DFT results

Within DFT-r2SCAN, Cs1 H1 O4 Ra1 Si1 (No. 4) is found to have an electron density of states mass of 0.41 m_e, an effective density of conduction states at 300 K of 6.7e+18 per cm³, a distance to the next conduction band of 0.87 eV, a hole mass of 4.9 m_e, a hole density of states mass of 4.9 m_e and an effective density of valence states at 300 K of 2.8e+20 per cm³.
Within r2SCAN+rVV10, Br5 C1 Pr3 (No. 2) is found to have an electron density of states mass of 3.1 m_e, an effective density of conduction states at 300 K of 1.4e+20 per cm³, a distance to the next conduction band of 0.52 eV, a hole mass of 0.94 m_e, a hole density of states mass of 1.7 m_e and an effective density of valence states at 300 K of 5.6e+19 per cm³.
Al2 Fe1 O12 P3 (No. 1) was studied in r2SCAN+U, where its electron density of states mass equals 30 m_e, its effective density of conduction states at 300 K equals 4.2e+21 per cm³, its distance to the next conduction band of its spin equals 0.00 eV, its hole mass equals 29 m_e, its hole density of states mass equals 11 m_e and its effective density of valence states at 300 K equals 8.9e+20 per cm³.
Within r2SCAN+U+rVV10, Br9 Cs3 Mo2 (No. 194) is found to have an electron density of states mass of 4.0 m_e, an effective density of conduction states at 300 K of 2e+20 per cm³, a distance to the next conduction band of its spin of 0.00 eV, a hole mass of 5.8 m_e, a hole density of states mass of 7.3 m_e and an effective density of valence states at 300 K of 4.9e+20 per cm³.
AcHIBr (R3m) was studied in r2SCAN+rVV10, where its electron density of states mass equals 0.70 m_e, its effective density of conduction states at 300 K equals 1.5e+19 per cm³, its distance to the next conduction band equals 0.44 eV, its hole mass equals 1.8 m_e, its hole density of states mass equals 6.7 m_e and its effective density of valence states at 300 K equals 4.3e+20 per cm³.
Within DFT-r2SCAN, AcAuSbH (P3m1) is found to have an electron density of states mass of 0.32 m_e, an effective density of conduction states at 300 K of 4.5e+18 per cm³, a distance to the next conduction band of 2.08 eV, a hole mass of 0.13 m_e, a hole density of states mass of 0.28 m_e and an effective density of valence states at 300 K of 3.7e+18 per cm³.
Br4 I2 Pd1 Tl2 (No. 12) was studied in r2SCAN+rVV10, where its electron density of states mass equals 0.64 m_e, its effective density of conduction states at 300 K equals 1.3e+19 per cm³, its distance to the next conduction band equals 0.65 eV, its hole mass equals 1.3 m_e, its hole density of states mass equals 1.9 m_e and its effective density of valence states at 300 K equals 6.8e+19 per cm³.
Within DFT-r2SCAN, Li4Ga3Si3O12Br sodalite is found to have an electron density of states mass of 0.49 m_e, an effective density of conduction states at 300 K of 8.7e+18 per cm³, a distance to the next conduction band of 1.65 eV, a hole mass of 36 m_e, a hole density of states mass of 35 m_e and an effective density of valence states at 300 K of 5.1e+21 per cm³.
Na3Fe2(PO4)3 (C2/c) was studied in r2SCAN+U, where its electron density of states mass equals 34 m_e, its effective density of conduction states at 300 K equals 5e+21 per cm³, its distance to the next conduction band of its spin equals 0.00 eV, its hole mass equals 2.7 m_e, its hole density of states mass equals 2.9 m_e and its effective density of valence states at 300 K equals 1.3e+20 per cm³.
KNaAuP (P21/m) was studied in r2SCAN+rVV10, where its electron density of states mass equals 0.32 m_e, its effective density of conduction states at 300 K equals 4.6e+18 per cm³, its distance to the next conduction band equals 0.81 eV, its hole mass equals 1.4 m_e, its hole density of states mass equals 2.8 m_e and its effective density of valence states at 300 K equals 1.2e+20 per cm³.
Within DFT-r2SCAN, Ce3 Na4 Nd1 S8 (No. 166) is found to have an electron density of states mass of 1.6 m_e, an effective density of conduction states at 300 K of 5e+19 per cm³, a distance to the next conduction band of its spin of 0.00 eV, a distance to the conduction bottom of the other spin of 0.04 eV, a hole density of states mass of 18 m_e and an effective density of valence states at 300 K of 2e+21 per cm³.
Within r2SCAN+U, F3 O5 V3 (No. 9) is found to have an electron density of states mass of 3.9 m_e, an effective density of conduction states at 300 K of 1.9e+20 per cm³, a distance to the next conduction band of its spin of 0.10 eV, a distance to the conduction bottom of the other spin of 0.56 eV, a hole mass of 5.0 m_e and a hole density of states mass of 7.8 m_e.
pre-perovskite PbTiO3 (No. 87) was studied in DFT-r2SCAN, where its electron density of states mass equals 1.3 m_e, its effective density of conduction states at 300 K equals 3.8e+19 per cm³, its distance to the next conduction band equals 0.64 eV, its hole mass equals 1.2 m_e, its hole density of states mass equals 1.2 m_e and its effective density of valence states at 300 K equals 3.5e+19 per cm³.
F2 O4 V3 (No. 1) was studied in r2SCAN+U, where its electron density of states mass equals 4.5 m_e, its effective density of conduction states at 300 K equals 2.4e+20 per cm³, its distance to the next conduction band of its spin equals 0.06 eV, its distance to the conduction bottom of the other spin equals 1.35 eV, its hole mass equals 3.5 m_e and its hole density of states mass equals 4.2 m_e.
Within DFT-r2SCAN, C6 Cs2 N9 Na1 (No. 176) is found to have an electron density of states mass of 0.81 m_e, an effective density of conduction states at 300 K of 1.8e+19 per cm³, a distance to the next conduction band of 0.20 eV, a hole density of states mass of 32 m_e, an effective density of valence states at 300 K of 4.5e+21 per cm³ and a distance to the next valence band of 0.00 eV.
Within DFT-r2SCAN, CuCm4O7 (No. 12) is found to have an electron density of states mass of 6.0 m_e, an effective density of conduction states at 300 K of 3.7e+20 per cm³, a distance to the next conduction band of its spin of 1.78 eV, a hole mass of 3.8 m_e, a hole density of states mass of 7.6 m_e and an effective density of valence states at 300 K of 5.2e+20 per cm³.